Formula	Case	Method	Remark	EB(Hf 4f7/2) − EB(substrate Hf 4f7/2) [eV]	Initial-state component of the Hf 4f7/2 binding energy shift with respect to the substrate line [eV]	Relaxation contribution to the Hf 4f7/2 chemical shift with respect to the substrate peak [eV]
bare monoclinic HfO2(001)	surface Hf atom (bonded to 6 O, and to Cl of the adsorbate; 1.0 Å below the adsorbate-free surface's top heavy atom) beside reacted TaCl5 (split into Cl4Ta (on Hf and O) and Cl (on Hf)), coverage 0.95 per nm²	r²SCAN ΔSCF on r²SCAN+rVV10 geometries	its lab check passed, but had no case like this; the surface is metastable, as it has a lower form; other products may be lower; less sure for a transition metal in a compound	0.33	0.30	0.03